According to rMS-RPBEl, Hf4NbCrN6 in Amm2 (remark: doubtful: it includes the strain energy of another functional's geometry) has an E_form of -1.25 eV per atom.
According to TM, La4BiAs2Te in P2/m has an E_form of -1.53 eV per atom.
At the PBEsol+D3 level, C7H7IO4 in P-1 (remark: doubtful: it includes the strain energy of another functional's geometry) shows an E_form of -0.48 eV per atom.
At the MS1 level, NbV2Sb in Ama2 (remark: doubtful: it includes the strain energy of another functional's geometry) shows an E_form of -0.29 eV per atom.